{"formula": "V2RhGe (vanadium rhodium germanide)", "sg": "No. 11", "xc": "r2SCAN", "magnon stiffness constant D [meV Å²]": 2430, "micromagnetic exchange stiffness [pJ/m]": 8.7}
{"formula": "KNi(CO3)2", "sg": "R-3", "xc": "r2SCAN", "magnon stiffness constant D [meV Å²]": 74, "micromagnetic exchange stiffness [pJ/m]": 0.24}
{"formula": "Mg6GaO8 (magnesium gallium oxide)", "sg": "No. 225", "xc": "r2SCAN", "magnon stiffness constant D [meV Å²]": 811, "micromagnetic exchange stiffness [pJ/m]": 2.2}
{"formula": "In2MnO8Sb", "sg": "No. 65", "xc": "r2SCAN", "magnon stiffness constant D [meV Å²]": 177, "micromagnetic exchange stiffness [pJ/m]": 1.0}